Simulation summary

DFT-r2SCAN gives MgGeP2 (Fdd2, orthorhombic) a volume of 22.0 Å³/atom.
PET-OMat-S (machine-learned potential) gives La2SbSe (P4/mmm) a volume of 31.9 Å³/atom.
DFT-r2SCAN gives Fe5CoRh2 (I4/mmm, tetragonal) a net magnetic moment of 2.34 μB/atom.
DFT (LDA) gives VSn4 (I-42m, tetragonal) a density of states within about 0.4 eV of the Fermi level of 0.652 states/eV per atom.
DFT-HSE06 gives AuNi3Sn3 (Cm, monoclinic) a density of states within about 0.2 eV of the Fermi level of 0.316 states/eV per atom.
DFT (LDA) gives Ca2Al2Te5 (P-3m1, trigonal) a volume of 31.0 Å³/atom.
HSE06+D3 gives gamma-glycine (C2H5NO2) (P3_1, trigonal) (at 4 GPa) a mean electron effective mass of 2.05 m_e.
DFT-PBEsol gives U2Mn (P6/mmm, hexagonal) a volume of 15.9 Å³/atom.
DFT-PBEsol gives ordered LaP0.5As0.5 (R-3m, rhombohedral) a volume of 27.6 Å³/atom.
TM gives Pb2RuTaO6 (P4/mmm, tetragonal) (at 5 GPa) a volume of 12.7 Å³/atom.
PET-OMat-S (machine-learned potential) gives ordered Cd0.75Hg0.25Se0.5Te0.5 (Amm2, orthorhombic) a bulk modulus of 39 GPa.
DFT-r2SCAN predicts that Pb4SSeTe2 (P4/mmm) has a hole mass (harmonic mean over directions) of 0.107 m_e.
PET-OMat-S+D3(BJ) (machine-learned potential) gives ordered Cd0.4Zn0.6S0.4Te0.6 (R3m, rhombohedral) (+2% equibiaxial strain in (0001)) an energy relative to the unstrained cell of 6.240 meV/atom and a mean in-plane stress, positive in tension of 1.785 GPa.
SOGGA gives Co3Ga2Ge2 (R-3m, rhombohedral) a density of states within about 0.2 eV of the Fermi level of 0.296 states/eV per atom.
DFT-PBEsol gives Mg2GeSe4 (Fd-3m, cubic) ((001)-plane biaxial strain: +1.5%, cell clamped out of plane) an energy relative to the unstrained cell of 3.933 meV/atom and a mean in-plane stress, positive in tension of 1.829 GPa.
DFT-PBEsol gives Ag3RuF7 (Cm) a formation energy of -1.25 eV/atom.
DFT-HSE06 predicts that Nb3Mo2Ru (Cmmm, orthorhombic) (+1.5% equibiaxial strain in (001)) has a density of states within about 0.4 eV of the Fermi level of 0.444 states/eV per atom.
HSE06+D3(BJ) gives C2H3HgClN (P2_1/m, monoclinic) (remark: doubtful: it includes the strain energy of another functional's geometry) a formation energy of 0.06 eV/atom.
OFR2 gives Na4GaCl5 (C2/m) a calculated band gap of 3.78 eV.
SevenNet-l3i5 (machine-learned potential) gives Ti2Co3NiSi4 (C222, orthorhombic) a shear modulus (Hill average) of 49.74 GPa, a Young's modulus (Hill average) of 137.7 GPa, a Poisson's ratio (Hill average) of 0.384, a longitudinal speed of sound in a polycrystal of 6.764 km/s, a transverse speed of sound in a polycrystal of 2.938 km/s and an elastic Debye temperature of 422.5 K.
WC gives K4AuI2Cl (P-1, triclinic) (remark: doubtful: it includes the strain energy of another functional's geometry) a formation energy of -1.38 eV/atom.
DFT-PBEsol predicts that Zr2Au4Ag3 (C2/m, monoclinic) has a density of states within about 0.2 eV of the Fermi level of 0.407 states/eV per atom.
SevenNet-0 (machine-learned potential) predicts that Ta2Nb5 (C2/m) (remark: without LO-TO splitting) has a highest zone-center phonon frequency of 142 cm-1.
B1WC gives TlPbBr3 (Pnma, orthorhombic) a calculated band gap of 3.26 eV.
DFT-HSE06 predicts that CaNbS3 (Pm-3m, cubic) has a calculated band gap of 0.00 eV.
PET-OMat-S (machine-learned potential) predicts that CeIrAl4Ga2 (P4/mmm) (at 1.5 GPa) has a volume of 18.4 Å³/atom.
DFT (LDA) gives BaCo2Si (P6_3/mmc, hexagonal) (-1.2% equibiaxial strain in (0001)) a net magnetic moment of 0.22 μB/atom.
MN12-SX predicts that Nb2MoReSe8 (P3m1) (-3% biaxial strain in the (0001) plane) has a calculated band gap of 0.00 eV.
rev-vdW-DF2 gives TaNb2S3Se3 (P3m1, trigonal) a formation energy of -1.00 eV/atom.
DFT-HSE06 gives Sc3CoAl3Ge2 (P-62m, hexagonal) a formation energy of -0.76 eV/atom.
DFT (LDA) gives W2V2S5Te3 (Pm) (-1.5% biaxial strain in the (100) plane) a density of states within about 0.4 eV of the Fermi level of 0.555 states/eV per atom.
HISS gives BeHg3S4 (P-43m) a volume of 22.1 Å³/atom.